perovskite calcium zirconium sulfide, Zr-site Nb | DD-RSH-CAM | transition level above valence band (+1/0) 1.33 eV | transition level below conduction band (+1/0) 0.89 eV | transition level above valence band (0/-1) 1.77 eV | transition level below conduction band (0/-1) 0.45 eV